Ti-Ag compound Ti₂Ag in I4/mmm, +2% (001) biaxial strain, out-of-plane dimension fixed by PBEsol -> mean nearest-neighbor separation 2.838 Å, distance from silver to the closest atom in its first coordination shell 2.922 Å, distance from silver to the furthest atom in its first coordination sphere 2.957 Å
NiClI, sheet, strained +0.5% along both in-plane axes by PBEsol -> mean nearest-neighbor separation 2.507 Å, distance between the outermost atomic planes 2.755 Å, distance from chlorine to the closest atom in its first coordination shell 2.439 Å, distance from chlorine to the furthest atom in its first coordination sphere 2.439 Å
PdTe₂ (palladium telluride) in P3̄m1, applied [11̄00]–[0001] shear of +3.38% by PBEsol -> mean nearest-neighbor separation 2.684 Å, distance from tellurium to the closest atom in its first coordination shell 2.684 Å, distance from tellurium to the furthest atom in its first coordination sphere 2.703 Å
Ni₄GeSi₃ in Cmc2₁, in the unit cell of Pt₄GeSi₃ by PBEsol -> mean nearest-neighbor separation 2.397 Å, mean Ni-site bond distance (CN = 10) 2.688 Å